Nb2WMoS8 (Pmm2), +1% biaxial strain in the (010) plane
functional: rev-vdW-DF2
density of states within about 0.4 eV of the Fermi level: 0.394 states/eV per atom
energy relative to the unstrained cell: 2.911 meV/atom
mean in-plane stress, positive in tension: 2.541 GPa

RuCo2NiSi8 (Cmmm), (001) biaxial strain, ε = +2%
functional: PBEsol
density of states within about 0.4 eV of the Fermi level: 0.349 states/eV per atom
energy relative to the unstrained cell: 7.319 meV/atom
mean in-plane stress, positive in tension: 4.331 GPa

FeSe (P63/mmc), FM state
functional: revPBE
density of states within about 0.4 eV of the Fermi level: 1.197 states/eV per atom
spin polarisation near the Fermi level: -48.56 %
largest spin moment on one atom: 2.556 μB

spinel NiIn2S4
functional: PBEsol
density of states within about 0.4 eV of the Fermi level: 0.663 states/eV per atom
spin polarisation near the Fermi level: -26.07 %
shear modulus (Hill average): 26.05 GPa
Young's modulus (Hill average): 69.30 GPa
elastic constant C11: 93.21 GPa
elastic constant C12: 55.50 GPa

Zr2TiMoSi8 (P2)
functional: LDA (VWN)
density of states within about 0.4 eV of the Fermi level: 0.295 states/eV per atom

InVC2 (P3m1), P3m1 site ordering, fraction of unlike pairs = 40%
functional: PBE
remark: doubtful: a label or description may not fit the structure that was computed
density of states within about 0.4 eV of the Fermi level: 0.347 states/eV per atom
energy relative to the P3m1 order with 20% unlike pairs: 5.697 meV/atom

TaPI (P-6m2)
functional: PBE+D3(BJ)
density of states within about 0.4 eV of the Fermi level: 0.582 states/eV per atom

AgZr2 (Cmmm)
functional: PBEsol
density of states within about 0.4 eV of the Fermi level: 1.378 states/eV per atom

ordered TiSe0.25Te1.75 (P3m1), lattice fixed to that of Mo4SeTe7
functional: PBE
density of states within about 0.4 eV of the Fermi level: 0.798 states/eV per atom

ordered PtS0.5Se1.5 (P2/m), -4.5% axial strain in the [010] direction
functional: r2SCAN
remark: doubtful: the average over energy may be far from the value at the Fermi level itself, and can even change the other way
density of states within about 0.4 eV of the Fermi level: 0.179 states/eV per atom

BaCuF4 (Cmc21)
functional: PBE+U
density of states within about 0.4 eV of the Fermi level: 0.254 states/eV per atom

RuCoPd2Si8 (P2/m)
functional: LDA
density of states within about 0.4 eV of the Fermi level: 0.265 states/eV per atom

TiNb (Cmmm)
functional: PW91
density of states within about 0.4 eV of the Fermi level: 1.620 states/eV per atom

RuNb2CN2 (C2/m), at 8 GPa
functional: PBE+rVV10L
density of states within about 0.4 eV of the Fermi level: 0.426 states/eV per atom

SnTe2 (Fd-3m)
functional: PBE
density of states within about 0.4 eV of the Fermi level: 0.641 states/eV per atom

TiMoN2 (P-6m2), P-6m2 site ordering, fraction of unlike pairs = 6%
functional: PBEsol
density of states within about 0.4 eV of the Fermi level: 0.467 states/eV per atom

CuS2 (Pa-3), -3% uniaxial strain along [111]
functional: PBEsol
density of states within about 0.4 eV of the Fermi level: 0.502 states/eV per atom
energy relative to the unstrained cell: 5.665 meV/atom
uniaxial stress, positive in tension: -3.760 GPa

WMoIrO9 (P4mm), under 6 GPa
functional: PBEsol
remark: doubtful: the average over energy may be far from the value at the Fermi level itself, and can even change the other way
density of states within about 0.4 eV of the Fermi level: 0.279 states/eV per atom

Co2Ge (Pnma)
functional: LDA
density of states within about 0.4 eV of the Fermi level: 1.105 states/eV per atom
spin polarisation near the Fermi level: -9.28 %
largest spin moment on one atom: 0.299 μB

RuRhAl2 (P2/m)
functional: WC
density of states within about 0.4 eV of the Fermi level: 0.362 states/eV per atom

NbSi2C3 (P3m1), (11-20) biaxial strain, ε = -2.4%
functional: PBE
density of states within about 0.4 eV of the Fermi level: 0.287 states/eV per atom
energy relative to the unstrained cell: 18.98 meV/atom
mean in-plane stress, positive in tension: -11.02 GPa

HfZr2WF12 (R-3m), -1.5% axial strain in the [1-100] direction
functional: optB88-vdW
density of states within about 0.4 eV of the Fermi level: 0.515 states/eV per atom

HfTi2N3 (C2/m), Immm order
functional: PBE
density of states within about 0.4 eV of the Fermi level: 0.417 states/eV per atom

Pt4B3 (C2/c)
functional: PBE
density of states within about 0.4 eV of the Fermi level: 0.227 states/eV per atom